Simulation summary

PtTi₂S₃Se₃ [P3m1] by SCAN+rVV10 (remark: doubtful: the gap is so narrow that the bands may be crossed or inverted) -> calculated direct band gap 0.343 eV